Task: estimate the rev-vdW-DF2 result for Br substituting for one Ru atom at a depth of 2.1 Å in Ru(0001) (remark: this method missed its lab check on pure metals).
Answer: energy to replace one ruthenium atom with bromine, referred to gaseous HBr less half a molecule of H₂ and to solid ruthenium 4.34 eV and segregation energy ΔE_seg referenced to a like site 4.2 Å beneath the surface (negative values favour this site) 0.21 eV

Q: What does BEEF-vdW on rescaled rev-vdW-DF2 geometries give for Mo-doped stepped Rh(211) (one dopant atom on the Rh site 4.5 Å below the surface) (remark: the same calculation in rev-vdW-DF2 missed its lab check on pure metals)?
A: The substitution energy of Mo for Rh relative to bulk Mo and bulk Rh is -0.80 eV.

Q: What does r²SCAN+rVV10 on rescaled rev-vdW-DF2 geometries give for In in place of one Ni atom 0.5 Å below the Ni/Si-terminated NiSi(111) surface (axes b < a < c) (remark: the same calculation in rev-vdW-DF2 missed its lab check on pure metals; a host atom moved far off its site)?
A: The ΔE for host + InH₃(g) → host with In replacing one Ni + 3/2 H₂(g) + Ni(s, ferromagnetic) is -1.52 eV.

Q: What does BEEF-vdW on rescaled rev-vdW-DF2 geometries give for substitutional Nb at the Sc site 0.2 Å below the Al/Sc-terminated Al₃Sc(111) surface (remark: the same calculation in rev-vdW-DF2 missed its lab check on pure metals; run without spin, though it may be magnetic)?
A: The substitution energy of Nb for Sc relative to bulk Nb and bulk Sc is 0.17 eV and the segregation energy ΔE_seg referenced to a like site 4.9 Å beneath the surface (negative values favour this site) is -0.30 eV.

Task: estimate the RPBE on rescaled rev-vdW-DF2 geometries result for Ru in place of one Si atom 4.5 Å below the Mo/Si-terminated tetragonal MoSi2(110) surface (remark: the same calculation in rev-vdW-DF2 missed its lab check on pure metals).
Answer: substitution energy of Ru for Si relative to bulk Ru and bulk Si 3.07 eV

Q: What does RPBE on rescaled rev-vdW-DF2 geometries give for Ge_Mo in the outermost atomic layer of Mo(100) (remark: the same calculation in rev-vdW-DF2 missed its lab check on pure metals)?
A: The substitution energy of Ge for Mo relative to bulk Ge and bulk Mo is -1.64 eV and the segregation energy ΔE_seg referenced to a like site 4.6 Å beneath the surface (negative values favour this site) is -2.11 eV.

Q: What does RPBE on rescaled rev-vdW-DF2 geometries give for Mo in place of one Co atom 3.8 Å below the Si-terminated CoSi2(111) surface (remark: the same calculation in rev-vdW-DF2 missed its lab check on pure metals; the thin clean slab is slightly more stable with its upper planes slid; a whole plane shifted sideways, so it may depend on the slab's size)?
A: The reaction energy for substituting Mo for Co, consuming solid Mo and forming ferromagnetic solid Co is 2.10 eV.

Task: estimate the rev-vdW-DF2 result for Mo in place of one Si atom 2.6 Å below the Si-terminated MnP-type RhSi(011) surface (axes b < a < c) (remark: this method missed its lab check on pure metals).
Answer: substitution energy of Mo for Si relative to bulk Mo and bulk Si 2.81 eV